Calculated properties

ωB97X-D3(BJ) run on gaseous Zr(MeCp)2⁺, doublet, cation of: bis(methylcyclopentadienyl)zirconium finished: shortest center-to-ligand Zr-C distance = 2.394 Å, maximum centre-to-ligand Zr–C distance = 2.484 Å, MeCp-Zr-MeCp angle = 139 degrees
ωB97X-D3(BJ) run on gaseous ZrCp2Me2⁻, doublet, anion of: bis(cyclopentadienyl)dimethylzirconium finished: shortest center-to-ligand Zr-C distance = 2.353 Å, maximum centre-to-ligand Zr–C distance = 2.561 Å, C–Zr–C angle = 82 deg, min ∠(C–Zr–Cp) = 105 deg, maximum C–Zr–Cp angle = 107 deg, Cg–Zr–Cg angle (Cg = Cp ring centroid) = 136 deg
ωB97X-D3(BJ) run on gaseous ZrMe4⁺, doublet, cation of: tetramethylzirconium finished: shortest center-to-ligand Zr-C distance = 2.152 Å, maximum centre-to-ligand Zr–C distance = 2.551 Å, C-Zr-C bond angle (min.) = 107 deg, widest angle at zirconium between two Zr–C bonds = 112 deg
PBE0-D3(BJ) run on gaseous ZrCp2(OtBu)2 finished: shortest center-to-ligand Zr-C distance = 2.565 Å, maximum centre–ligand Zr–C bond distance = 2.583 Å, d_Zr-O (central atom-ligand bond) = 1.931 Å, q_IAO of the central Zr = 1.44 e, net Bader charge on the Zr center = 2.39 e